PrCuSb₂ [P4/nmm], (102)-oriented surface; r2SCAN (remark: on (102), nearest to Pr and Sb); r²SCAN barrier height ΔE‡ for dissociating adsorbed H₂ 0.77 eV; r2SCAN H₂(g) dissociative chemisorption barrier 0.631 eV; DFT-r2SCAN energy of side-by-side H₂ dissociation products 0.40 eV; E_TS for H₂ dissociation in r2SCAN 0.63 eV
Y3ZrN4 [Cmmm], (201) surface; r2SCAN (remark: on (201), next to N and Y); r²SCAN barrier height ΔE‡ for dissociating adsorbed H₂ 0.36 eV; r2SCAN H₂(g) dissociative chemisorption barrier 0.251 eV; DFT-r2SCAN energy of side-by-side H₂ dissociation products -0.11 eV; E_TS for H₂ dissociation in r2SCAN 0.25 eV
ZnO, (101̄0)-oriented surface; r2SCAN (remark: on (10−10), next to O and Zn); r²SCAN barrier height ΔE‡ for dissociating adsorbed H₂ 0.24 eV; r2SCAN H₂(g) dissociative chemisorption barrier 0.1 eV; DFT-r2SCAN energy of side-by-side H₂ dissociation products -0.34 eV; E_TS for H₂ dissociation in r2SCAN 0.10 eV
CuIrO4 [Cmmm], (010) surface; r2SCAN (remark: on (010), nearest to Cu and O); r²SCAN barrier height ΔE‡ for dissociating adsorbed H₂ 0.25 eV; r2SCAN H₂(g) dissociative chemisorption barrier 0.18 eV; E_TS for H₂ dissociation in r2SCAN 0.18 eV